PBEsol run on Ca₂Y₂AgAuTe₆ in Amm2, +1% biaxial strain in the (001) plane (remark: doubtful) finished: mean electronic relative permittivity = 11.22, long-wavelength refractive index (mean over directions) = 3.349
PBEsol run on Ni₂Si in Fm3̄m (remark: without LO-TO splitting) finished: highest zone-center phonon frequency = 406 cm-1
r²SCAN run on ZrTiB₄ in P6/mmm, 1 + 1 superlattice (remark: doubtful: two programs disagree under PBEsol) finished: resistivity from phonons at 300 K (in the basal plane) = 5.277 μΩ cm, resistivity from phonons at 300 K (along c) = 7.699 μΩ cm, electron-phonon coupling constant λ = 0.116
PET-OMat-S (machine-learned potential) run on Ga₂Al₂N₃Sb in P3m1, at 5 GPa finished: lowest optical phonon at the zone centre (negative if imaginary) = 24.16 cm⁻¹